Within r2SCAN+rVV10, AgCuSnTe₄Zn in I-4 is found to have a ρ_calc of 6.02 g/cc and a formation energy with respect to competing phases of 20 meV atom⁻¹.
ThHg2 in P63/mmc was studied in r2SCAN, where its ρ_calc equals 13.55 g/cc, its formation energy with respect to competing phases equals -57 meV atom⁻¹, its cohesive energy per atom equals 2.65 eV atom⁻¹ and its D(EF) equals 0.26 per eV per atom.
Within r2SCAN, Sr2InGe3 in P3m1 is found to have a ρ_calc of 5.17 g/cc, a formation energy with respect to competing phases of 66 meV atom⁻¹, a cohesive energy per atom of 3.46 eV atom⁻¹ and a D(EF) of 0.38 per eV per atom.
Within r2SCAN+rVV10, ilmenite zinc tin trioxide is found to have a ρ_calc of 6.81 g/cc, a formation energy with respect to competing phases of 47 meV atom⁻¹ and a cohesive energy per atom of 4.49 eV atom⁻¹.
Within r2SCAN, Li₉Nb₁₄S₂₈ in P-1 is found to have a ρ_calc of 4.23 g/cc, a formation energy with respect to competing phases of 2 meV atom⁻¹, a cohesive energy per atom of 5.12 eV atom⁻¹ and a D(EF) of 0.31 per eV per atom.
Mg₃Pd₄Sb in R-3m was studied in r2SCAN, where its ρ_calc equals 7.87 g/cc, its formation energy with respect to competing phases equals 6 meV atom⁻¹, its cohesive energy per atom equals 3.68 eV atom⁻¹ and its D(EF) equals 0.26 per eV per atom.
Within r2SCAN, As₂Si₂Y₅ in Cmce is found to have a ρ_calc of 5.09 g/cc, a formation energy with respect to competing phases of 34 meV atom⁻¹, a cohesive energy per atom of 5.19 eV atom⁻¹ and a D(EF) of 0.71 per eV per atom.
Li₃NaO₄Si in I4/m was studied in r2SCAN, where its ρ_calc equals 2.52 g/cc, its formation energy with respect to competing phases equals 12 meV atom⁻¹ and its cohesive energy per atom equals 4.93 eV atom⁻¹.